Calculations on Ni4Pt4Ga (I4/mmm) with r²SCAN yield a modulus of elasticity in shear of 90.6 GPa, a Young's modulus (Y) of 240 GPa, a Poisson's coefficient ν of 0.32, a crystal density of 15.3 g/cm3, a bulk modulus of 227 GPa and a universal anisotropic index of 0.64.